DFT results

* CoMgRhSi(110) surface (F$\bar{4}$3m), 8.2-Å-thick slab: r²SCAN+rVV10 mean density of states in a window of roughly ±0.2 eV centred on E$_F$ 0.616 states/eV per atom
* CeCoGe$_3$ (I4mm): DFT (PBEsol) mean density of states in a window of roughly ±0.2 eV centred on E$_F$ 1.289 states/eV per atom